Calculated properties

Calculations on GaIrNiLaGe (P4/nmm) with LDA yield a net magnetization of 0.00 μB per atom.
With HSE06, we obtain for SrMg5P4 (P-3m1) a calculated electronic band gap of 1.88 eV.
Calculations on Al3ZnCu2PdRh (P4/nmm) with r2SCAN yield a theoretical density of 7.59 g/cc, an energy relative to competing phases of 47 meV per atom, a cohesion energy of 4.29 eV atom⁻¹ and a DOS at the Fermi level of 0.29 per eV per atom.
Calculations on InIr3Ni2Ba4 (P2/m) with r2SCAN yield a theoretical density of 7.25 g/cc, an energy relative to competing phases of 134 meV per atom, a cohesion energy of 4.30 eV atom⁻¹ and a DOS at the Fermi level of 0.78 per eV per atom.
Calculations on InCd7P16 (P1) with r2SCANh yield a net magnetization of 0.00 μB per atom.
With r2SCAN, we obtain for the Pt7Rh9Ta4(1 0 -1) surface (Pm) an E_surf of 2.35 J/m^2.
With r2SCAN+rVV10, we obtain for (CO2)(PF5)2 (R-3m) an E_form of -2.53 eV atom⁻¹.
Calculations on the C51S(11-20) surface (R3) with r2SCAN (remark: may be polar) yield an E_surf of 3.73 J/m^2.
With RPA, on RPBE's structures, we obtain for the In2Cd3Pd2(1 1 0) surface (Ibam) (sites: 1) (remark: relaxed again to a volume 8% larger than its try's) an E_ads(H) from the RPA of 0.25 eV, a RPA adsorption energy of CO of -0.50 eV and an adsorption energy difference (H minus CO) in the random phase approximation of 0.75 eV.
Calculations on Zn2HgGe3I12 (Pm) with r2SCAN yield an average volume per atom of 39.6 Å^3/atom.
With G0W0 from r2SCAN, we obtain for Sc2CoCaSbI4 (R3m) (start: r²SCAN) a minimum direct G0W0 band gap (r2SCAN starting point) of 1.47 eV and an Eg,dir − Eg (G0W0 on r2SCAN) of 0.21 eV.
With r2SCAN, we obtain for the (111) surface of Ti2Ir2PtZn (Cmmm) an E_surf of 1.83 J/m^2.
Calculations on Be2GeSiP4 (I-4) with derived from HSE06, and from the study of doping limits (r2SCAN, against HSE06's band edges) yield an energy span from the hole-doping limit to the electron-doping limit of 2.01 eV.
Calculations on InAu5Mn (Cm) with r2SCAN yield a net magnetization of 0.63 μB per atom.
With r2SCAN, we obtain for Ca4H8N2 (Cm) an average volume per atom of 11.8 Å^3/atom.
Calculations on Cs2C14As3 (P-1) with r2SCAN+rVV10 (remark: the magnetic order is undecided) yield a largest atom-resolved magnetic moment of 0.07 μ_B, a magnetisation μ0M of 0.01 T and a magnitude of the spin polarisation P at the Fermi energy of 67 %.
Calculations on the (100) surface of PdCu3Zn2 (C2/m) (slab: large) with BEEF-vdW, on RPBE's structures yield a ΔE_ads of H* (DFT, BEEF-vdW) of 0.10 eV, an adsorption energy ΔE_ads of CO calculated with the BEEF-vdW functional of -0.74 eV and a BEEF-vdW adsorption energy difference E_ads(H) − E_ads(CO) of 0.84 eV.
With r2SCAN, we obtain for Zn9Ir2Ru (R-3m) a theoretical density of 10.91 g/cc, an energy relative to competing phases of 30 meV per atom, a cohesion energy of 3.03 eV atom⁻¹ and a DOS at the Fermi level of 0.38 per eV per atom.
Calculations on YCCl (C2/m) with rev-vdW-DF2 yield an average volume per atom of 19.7 Å^3/atom.
Calculations on Hg2(BF4)F3 (C2/m) with HSE06+D3 yield a calculated electronic band gap of 3.99 eV.
Calculations on Ga2In4O9 (Cmcm) with the study of doping limits (r2SCAN, against HSE06's band edges) yield an E_CBM − E_pin for n-type doping of -1.85 eV.
Calculations on In2V2C (P-3m1) with r2SCAN yield a theoretical density of 7.27 g/cc, an energy relative to competing phases of 114 meV per atom, a cohesion energy of 4.59 eV atom⁻¹ and a DOS at the Fermi level of 0.47 per eV per atom.
Calculations on RhSr (Pnma) with r2SCAN yield an E_form of -0.24 eV atom⁻¹.
Calculations on Ga2S3 (C2221) with r2SCAN yield a net magnetization of 0.00 μB per atom.
With the study of a defect (r2SCAN, against HSE06's band edges), we obtain for H_i in ZnCuNaTe2 (P3m1) an E_form (mid-gap Fermi level, growth conditions favoring the defect) of 1.61 eV.
Calculations on Sn2Zn7MgPb2O8 (P1) with r2SCAN+rVV10 yield a calculated electronic band gap of 0.00 eV.
Calculations on Mo4PdHg (Pmma) with r2SCAN yield a calculated electronic band gap of 0.00 eV.
With r2SCAN, we obtain for the α-Y2Si2O7(0 1 -1) surface an E_surf of 1.19 J/m^2.
Calculations on ThY2SiON4 (I4/mcm) (gap: HSE06, wavelength: 589, thickness: 500) with r2SCAN yield a calculated Kane energy at the minimum direct band gap of 0.00 eV.
Calculations on the Ni2WTa3N(2 1 1) surface (Fd-3m) (treated as non-magnetic) with r2SCAN yield an E_surf of 3.15 J/m^2.
With r2SCAN, we obtain for ZrGa2Ge (Cmcm) an energy relative to competing phases of 31 meV per atom and a DOS at the Fermi level of 0.26 per eV per atom.
With r2SCAN, we obtain for the (102) surface of VRu5Ir2 (Amm2) an E_surf of 3.23 J/m^2.